formula, symmetry, theory, result
InB3N4, P-43m, GFN1-xTB (tight binding), "calculated Vickers hardness (empirical relation) 18.68 GPa; longitudinal wave velocity of the polycrystalline aggregate 8.972 km s⁻¹; speed of sound (shear waves, polycrystal) 4.904 km s⁻¹; elastic-constant Debye temperature TD 807.3 K"
WHf4C5, R-3m, SevenNet-0 (machine-learned potential), average volume per atom 12.1 Å³/atom